Calculated properties

compound; symmetry; theory; ρ × λ (worst axis) [×10⁻¹⁶ Ω m²]
tetragonal La₂Cu₃SnGe₄; P-4m2, no. 115; r2SCAN; 115
hexagonal Y₂Au₆Si₃; P-62m, no. 189; r2SCAN; 33.3
PtCu2Zn3; P-3m1; r2SCAN; 9.52
rhombohedral Sr₃Rh₇Sn₂; R-3m, no. 166; r2SCAN; 22.3